Computed values

## a-InGaZnO<sub>4</sub> model prepared by cooling at 3 K/ps, O atom (bonded to 2 Ga and 1 Zn at 1.84 to 1.97 Å), pristine, quenched model 5
LAK on r2SCAN geometries results
remark: such values missed their lab check; a learned potential made the glass
oxygen-17 quadrupolar coupling C_Q: -4.71 MHz

## surface reaction cyclo[C(CH<sub>2</sub>CH<sub>3</sub>)CH<sub>2</sub>CH<sub>2</sub>CH<sub>2</sub>CH<sub>2</sub>]* → cyclo[C(CH<sub>2</sub>CH<sub>3</sub>)CH<sub>2</sub>CH<sub>2</sub>CH<sub>2</sub>CH]* + H* on a δ-Ni<sub>2</sub>Si(100) surface terminated by Ni (axes chosen so that b < a < c)
r2SCAN+rVV10//rev-vdW-DF2 results
remark: the same calculation in rev-vdW-DF2 missed its lab check
E<sub>a</sub> from the adsorbed reactant: 0.01 eV

## 4H-SiC (P63mc) with a substitutional Bi concentration of 1.3×10²¹/cm³ (2.78% of C lattice sites), periodic neutral impurity centers of 3m symmetry, hexagonal site with a first shell of 4 Si, pristine r2SCAN lattice vectors, non-SOC calculation
TASK on r2SCAN geometries results
remark: not checked against measurements; another form is close in energy, and other methods may prefer it
energy shift of the bottom of the conduction band on doping, with the cores of the host atoms lined up: -0.238 eV
unfolded spectral weight of the conduction band minimum: 86 %
Bi character of the CBM: 5.0 %
minority-spin CBM minus majority-spin CBM: 0.112 eV

## gaseous SiH2(tBu), name: (tert-butyl)dihydridosilicon
ωB97M-V//ωB97X-D3(BJ) results
Si-centred 3p character of the orbital holding the additional electron in the structurally relaxed anion: 71 %
Si-centred 3s character of the orbital holding the additional electron in the structurally relaxed anion: 17 %
H-centred 1s character of the orbital holding the additional electron in the structurally relaxed anion: 6 %
C-centred 2p character of the orbital holding the additional electron in the structurally relaxed anion: 4 %
r<sub>rms</sub> (added-electron orbital, anion at its optimized geometry): 1.9 Å

## the gas-phase dissociative ionization e⁻ + TaCl4(StBu) → TaCl4⁺ + StBu + 2 e⁻
ωB97M-V//ωB97X-D3(BJ) results
remark: not checked against measurements
E<sub>th</sub> (thermochemical, 0 K): 9.84 eV

## first transition state in the aqueous cleavage of the Si-O bond of Si(CH3)3-OSi(CH3)3 by OH⁻, 3 further explicit waters, etchant at 1 mol/L, associative path; at this point: Si-O forms
B3LYP-D4/C-PCM results
Si(central)–O(leaving) bond length: 1.763 Å
imaginary frequency magnitude: 113 cm-1
silicon–oxygen separation along the forming bond: 2.340 Å
attack angle relative to the bond to the leaving group: 177 °

## gas-phase reaction WCl2(NMe2)4 → WCl2(NMe2)3 + NMe2
r2SCAN-D4//PBE0-D3(BJ) results
remark: not checked against measurements
enthalpy of bond dissociation at 298 K: 192.8 kJ/mol

## anatase TiO2 with 1 Sc for Ti and 1 Ta for Ti in 16 formula units, lowest arrangement found, stress-free, space group Pmm2, the ideal anatase cell's axes a ≤ b
DFT (LDA) results
remark: the same calculation in r2SCAN+rVV10 missed its lab check
a-axis soft-mode frequency: 248 cm-1
frequency of the soft mode polarized along b: 222 cm-1
frequency of the soft mode polarized along c: 326 cm-1
soft-mode share of the a-axis lattice permittivity: 0.41
fractional soft-mode contribution to ε<sub>ion</sub> along b: 0.12
fractional soft-mode contribution to ε<sub>ion</sub> along c: 0.30